Calculated properties

When SnIn₅Sb₃Te (No. 1) (-2.4% uniaxial strain parallel to [010]) is calculated with r2SCAN meta-GGA (remark: without LO-TO splitting), the top optical phonon is 191 cm⁻¹.

We ran DFT-LDA on AuSc₅S₈ (No. 216) and found that its volume is 20.7 Å³ per atom.